1. AlB2-type ScB2: LDA density of states within about 0.4 eV of the Fermi level 0.292 states/eV per atom
2. NaCl-type NaI: GW (G₀W₀@PBE) calculated band gap 5.81 eV; vs expt.: band gap 5.9 eV (rock salt, mostly low-temperature values)
3. TiNbCu2 (Pmmm): vdW-DF2 density of states within about 0.2 eV of the Fermi level 1.058 states/eV per atom, mean Fermi velocity 3.498 10⁵ m/s
4. C15 CaNi2 (Fd-3m): PBEsol density of states within about 0.2 eV of the Fermi level 0.906 states/eV per atom, Drude plasma energy (mean over directions) 3.252 eV, resistivity times mean free path, ρλ (mean over directions) 11.58 10⁻¹⁶ Ω m²
5. Mo2NP (P-6m2): LDA formation energy -0.63 eV/atom
6. A-La2O3, (0001)-plane biaxial strain: +1.2%: GW (G₀W₀@PBE) calculated smallest direct gap 5.471 eV; vs expt.: La2O3 (C-form, Ia-3): optical gap 5.6 eV (film, onset of strong absorption, UV absorption edge)
7. WTaN2 (P3m1): vdW-DF-cx volume 12.3 Å³/atom
8. tetragonal rutile SnO2, relaxed from the Pnnm structure: MACE-MPA-0 (machine-learned potential) energy relative to the rutile structure 0.000 meV/atom
9. TaW2 (I4/mmm): PBEsol bulk modulus 285 GPa
10. Li4Zn4P3N (P-43m): PET-OMAD-S (machine-learned potential) formation energy -0.44 eV/atom
11. TaTiC2 (R-3m): PBEsol elastic Debye temperature 703.7 K
12. ScAgS2 (P3m1): PBEsol (remark: without LO-TO splitting) highest zone-center phonon frequency 356 cm-1